{"formula": "gaseous BMe2(SMe)", "case": "name: (methanethiolato)dimethylborane", "xc": "PBE0-D3(BJ)//ωB97X-D3(BJ)", "remark": "not checked against measurements", "vertical ionization energy [eV]": 9.29, "adiabatic ionization energy [eV]": 8.82}
{"formula": "P adsorbed on Al(111)", "case": "2.0 P/nm², most stable site", "xc": "rev-vdW-DF2", "largest displacement of a host atom [Å]": 0.13, "strain energy of the host lattice [eV]": 0.13}
{"formula": "HF-induced splitting of Ge(OH)3-OGe(OH)3 (GeO2 model cluster) at its Ge–O bond with H3O⁺ as co-reactant under aqueous conditions", "case": "associative reaction path, 1 M etchant as a preformed complex, 3 added explicit waters", "xc": "LC-ωPBE-D3(BJ)/SMD//B3LYP-D4", "remark": "this method missed its lab check; in ωB97M-V/SMD it lies below a neighboring minimum, so is no barrier from that side", "Gibbs energy of the second transition state relative to the separated reactants (H transfer, 25 °C) [kJ/mol]": 21.7}
{"formula": "Ru(0001): cyclo[C(CHCH)CHCHCHCHCH]* → cyclo[C(CHC)CHCHCHCHCH]* + H*", "xc": "RPBE//rev-vdW-DF2", "activation barrier from the adsorbed reactant [eV]": 0.37}